Simulation summary

ilmenite-type zinc metasilicate [R-3], Sb(Zn) defect, 1 out of 8 by PBEsol+D3 (remark: doubtful: it includes the strain energy of another functional's geometry) => substitution energy 5.80 eV
orthorhombic YCo2In [Pmma], Al(In) defect, 1 out of 8 by PBEsol => substitution energy -0.15 eV
HfZr4C2N3 [I4mm], Ti substituting for Zr (site 3 of 4), 1 in 20 by r2SCAN => substitution energy 0.27 eV
cubic CrRh3 [Pm-3m], Mo(Cr) defect, 1 out of 8 by LDA (remark: doubtful: it includes the strain energy of another functional's geometry) => substitution energy -0.64 eV
Sr3GeO [Pnma], Cl substituting for O, 1 in 8 by r2SCAN+D3(BJ)-ATM => substitution energy 3.39 eV
rhombohedral GeAs2Te4 [R-3m], I(Te) defect (6-fold site), 1 out of 16 by MACE-MPA-0 (machine-learned potential) (remark: doubtful: it includes the strain energy of another functional's geometry) => substitution energy 0.04 eV
cubic MnCo2Ge [Fm-3m], Al(Mn) defect, 1 out of 8 by r2SCAN => substitution energy 0.09 eV
BaAu3Ge [C2/m], Ag substituting for Au (4-fold site), 1 in 18 by r2SCAN+rVV10 => substitution energy 0.27 eV
monoclinic Ti4VGe3 [C2/c], Mn(V) defect, 1 out of 4 by PET-OMat-S (machine-learned potential) => substitution energy 0.28 eV
VW2B2 [P4/mbm], Ga substituting for B, 1 in 12 by MACE-MPA-0 (machine-learned potential) => substitution energy 2.75 eV
cubic ScCo [Pm-3m], Hf(Sc) defect, 1 out of 16 by SCAN+rVV10 (remark: doubtful: it includes the strain energy of another functional's geometry) => substitution energy -0.57 eV
clinoenstatite-type magnesium metagermanate, Sn(Ge) defect, 1 out of 8 by PBEsol+D3 (remark: doubtful: it includes the strain energy of another functional's geometry) => substitution energy 1.11 eV